DFT results

ordered Mg0.75Zn0.25O2 (space group R-3), temperature: 300 by r2SCAN meta-GGA => lattice thermal conductivity in its best direction at 300 K by the Boltzmann equation in r2SCAN 15.35 W/(m K), mean lattice thermal conductivity with one isotope of each element at 300 K by the Boltzmann equation in r2SCAN 15.57 W/(m K), share of the heat-carrying phonons' scattering that is by four-phonon collisions at 300 K by the Boltzmann equation in r2SCAN 5.0 %, free path beyond which half of the heat is carried at 300 K by the Boltzmann equation in r2SCAN 37.2 nm, lattice thermal conductivity along a at 300 K by the Boltzmann equation in r2SCAN 14.84 W/(m K), lattice thermal conductivity along b at 300 K by the Boltzmann equation in r2SCAN 14.84 W/(m K)
chalcopyrite beryllium silicon nitride, temperature: 300, grain: 20 by r2SCAN meta-GGA => lattice thermal conductivity in its best direction at 300 K by the Boltzmann equation in r2SCAN 204.95 W/(m K), mean lattice thermal conductivity with one isotope of each element at 300 K by the Boltzmann equation in r2SCAN 187.47 W/(m K), share of the heat-carrying phonons' scattering that is by four-phonon collisions at 300 K by the Boltzmann equation in r2SCAN 2.1 %, free path beyond which half of the heat is carried at 300 K by the Boltzmann equation in r2SCAN 179.9 nm, lattice thermal conductivity along a at 300 K by the Boltzmann equation in r2SCAN 166.61 W/(m K), lattice thermal conductivity along b at 300 K by the Boltzmann equation in r2SCAN 166.61 W/(m K)
Zn2PtO4 (space group P4122), temperature: 300 by r2SCAN meta-GGA => lattice thermal conductivity in its best direction at 300 K by the Boltzmann equation in r2SCAN 20.81 W/(m K), mean lattice thermal conductivity with one isotope of each element at 300 K by the Boltzmann equation in r2SCAN 19.50 W/(m K), share of the heat-carrying phonons' scattering that is by four-phonon collisions at 300 K by the Boltzmann equation in r2SCAN 5.3 %, free path beyond which half of the heat is carried at 300 K by the Boltzmann equation in r2SCAN 270.5 nm, lattice thermal conductivity along a at 300 K by the Boltzmann equation in r2SCAN 18.55 W/(m K), lattice thermal conductivity along b at 300 K by the Boltzmann equation in r2SCAN 18.55 W/(m K)
scheelite-type zirconium(IV) silicate by r2SCAN meta-GGA => lattice thermal conductivity in its best direction at 300 K by the Boltzmann equation in r2SCAN 18.24 W/(m K)
K2Ba4Sn7Sb2O24 (space group P-1), temperature: 300 by r2SCAN meta-GGA => lattice thermal conductivity in its best direction at 300 K by the Boltzmann equation in r2SCAN 5.24 W/(m K), mean lattice thermal conductivity with one isotope of each element at 300 K by the Boltzmann equation in r2SCAN 3.54 W/(m K), share of the heat-carrying phonons' scattering that is by four-phonon collisions at 300 K by the Boltzmann equation in r2SCAN 5.2 %, free path beyond which half of the heat is carried at 300 K by the Boltzmann equation in r2SCAN 35.6 nm, lattice thermal conductivity along a at 300 K by the Boltzmann equation in r2SCAN 1.85 W/(m K), lattice thermal conductivity along b at 300 K by the Boltzmann equation in r2SCAN 3.54 W/(m K)
Mg2SnO4 (space group Cmmm), temperature: 300 by r2SCAN meta-GGA => lattice thermal conductivity in its best direction at 300 K by the Boltzmann equation in r2SCAN 11.05 W/(m K), mean lattice thermal conductivity with one isotope of each element at 300 K by the Boltzmann equation in r2SCAN 6.88 W/(m K), share of the heat-carrying phonons' scattering that is by four-phonon collisions at 300 K by the Boltzmann equation in r2SCAN 10.0 %, free path beyond which half of the heat is carried at 300 K by the Boltzmann equation in r2SCAN 11.7 nm, lattice thermal conductivity along a at 300 K by the Boltzmann equation in r2SCAN 4.91 W/(m K), lattice thermal conductivity along b at 300 K by the Boltzmann equation in r2SCAN 4.37 W/(m K)
ordered Ga0.2Al0.8P (space group R3m), temperature: 300, grain: 20 by r²SCAN+rVV10 => lattice thermal conductivity in its best direction at 300 K by the Boltzmann equation in r2SCAN 64.98 W/(m K), mean lattice thermal conductivity with one isotope of each element at 300 K by the Boltzmann equation in r2SCAN 54.16 W/(m K), share of the heat-carrying phonons' scattering that is by four-phonon collisions at 300 K by the Boltzmann equation in r2SCAN 7.5 %, free path beyond which half of the heat is carried at 300 K by the Boltzmann equation in r2SCAN 238.3 nm, lattice thermal conductivity along a at 300 K by the Boltzmann equation in r2SCAN 64.98 W/(m K), lattice thermal conductivity along b at 300 K by the Boltzmann equation in r2SCAN 64.98 W/(m K)
LiAgSn2Si3As6 (space group I222), temperature: 300 by r²SCAN+rVV10 => lattice thermal conductivity in its best direction at 300 K by the Boltzmann equation in r2SCAN 2.00 W/(m K), mean lattice thermal conductivity with one isotope of each element at 300 K by the Boltzmann equation in r2SCAN 1.90 W/(m K), share of the heat-carrying phonons' scattering that is by four-phonon collisions at 300 K by the Boltzmann equation in r2SCAN 7.8 %, free path beyond which half of the heat is carried at 300 K by the Boltzmann equation in r2SCAN 66.9 nm, lattice thermal conductivity along a at 300 K by the Boltzmann equation in r2SCAN 2.00 W/(m K), lattice thermal conductivity along b at 300 K by the Boltzmann equation in r2SCAN 1.78 W/(m K)